Simulation summary

When SrCuP (P6̄m2, hexagonal) is calculated with PET-OMAD-S (machine-learned potential), the shear modulus (Hill average) is 48.60 GPa, the Young's modulus (Hill average) is 117.7 GPa, the elastic constant C11 is 166.1 GPa, the elastic constant C12 is 49.20 GPa, the elastic constant C13 is 17.31 GPa and the elastic constant C33 is 125.4 GPa.

When BaSr₂Zn₃O₆ (C2, monoclinic) (at 3 GPa) is calculated with PET-OMAD-S (machine-learned potential), the volume is 15.1 Å³/atom.

We ran PET-OMAD-S (machine-learned potential) on SrSnTe₂ (Cm, monoclinic) and found that its formation energy is -1.00 eV/atom.

We ran DFT-PBEsol on CsKScBiTe₄ (P2/m, monoclinic) and found that its longitudinal speed of sound in a polycrystal is 3.096 km/s, its transverse speed of sound in a polycrystal is 1.751 km/s and its elastic Debye temperature is 176.3 K.

We ran MACE-MPA-0 (machine-learned potential) on PtCu₂Ga (P4/mmm, tetragonal) and found that its lowest optical phonon at the zone centre (negative if imaginary) is 101.9 cm⁻¹.

We ran DFT-PBEsol on YAl₃N₄ (Pmm2, orthorhombic) and found that its volume is 12.0 Å³/atom.

We ran PET-MAD-S 1.6+D3(BJ) (machine-learned potential) on KCdSbI5Br (P1) and found that its bulk modulus is 12 GPa.

When orthorhombic RuB₂ (biaxially strained by -0.5% in the (100) plane) is calculated with DFT-r2SCAN, the lowest optical phonon at the zone centre (negative if imaginary) is 138.2 cm⁻¹.

We ran DFT (LDA) on GaB4N4Sb (Imm2) and found that its volume is 9.1 Å³/atom.

When Pt₂CdCu (P4mm, tetragonal) is calculated with DFT-PBEsol, the resistivity times mean free path, ρλ (mean over directions) is 8.609 10⁻¹⁶ Ω m², the resistivity times mean free path, ρλ (in the basal plane) is 7.492 10⁻¹⁶ Ω m², the resistivity times mean free path, ρλ (along c) is 12.27 10⁻¹⁶ Ω m², the Poisson's ratio (Hill average) is 0.352, the longitudinal speed of sound in a polycrystal is 4.095 km/s and the transverse speed of sound in a polycrystal is 1.959 km/s.

When NbWMo₂ (P4/mmm, tetragonal) is calculated with DFT-r2SCAN, the volume is 16.2 Å³/atom.

When LuCuO2 (R-3m) is calculated with DFT-HSE06, the volume is 14.8 Å³/atom.

When SrMg₂N₂ (P3̄m1, trigonal) (biaxially strained by +2% in the (0001) plane) is calculated with DFT-PBEsol, the energy relative to the unstrained cell is 7.175 meV/atom and the mean in-plane stress, positive in tension is 3.971 GPa.

When Ga₃AlAs₃N (R3m, rhombohedral) is calculated with DFT (LDA) (remark: doubtful: it includes the strain energy of another functional's geometry), the formation energy is -0.27 eV/atom.

We ran PBEsol+DMFT on RhIn₂ (I4/mcm, tetragonal) and found that its largest lasting moment of a d shell in the paramagnet is 0.053 μB, its largest instantaneous moment of a d shell is 1.143 μB and its mass enhancement of the quasiparticles is 1.056.

We ran DFT-r2SCAN on Rh₂InSn (P4/mmm, tetragonal) (remark: doubtful) and found that its mean Fermi velocity is 5.169 10⁵ m/s.

We ran DFT-HSE06 on CuSnP₂ (I4̄2d, tetragonal) (remark: without LO-TO splitting) and found that its highest zone-center phonon is 324 cm-1.

When TeO3 (R-3c) (at 4 GPa) is calculated with r2SCAN+D4, the calculated smallest direct gap is 2.174 eV.

We ran DFT-HSE06 on W₂Mo₄RuIr (Pmmm, orthorhombic) and found that its density of states within about 0.2 eV of the Fermi level is 0.814 states/eV per atom.

When ZnGa₂O₄ (Cmcm, orthorhombic) is calculated with PBEsol+D3 (remark: doubtful: it includes the strain energy of another functional's geometry), the formation energy is -1.86 eV/atom.

We ran MACE-MPA-0 (machine-learned potential) on SrPtCuZn (R3m, rhombohedral) and found that its formation energy is -0.50 eV/atom.

We ran PET-OMAD-S (machine-learned potential) on BeCu₂Br₄ (I4̄2m, tetragonal) and found that its bulk modulus is 29 GPa.

We ran MACE-MPA-0 (machine-learned potential) on NiSi2 (Fm-3m) (+1.2% biaxial strain in the (111) plane) and found that its energy relative to the unstrained cell is 2.713 meV/atom and its mean in-plane stress, positive in tension is 2.640 GPa.

We ran DFT-HSE06 on Y₄PSb₃ (Cmmm, orthorhombic) and found that its formation energy is -1.48 eV/atom.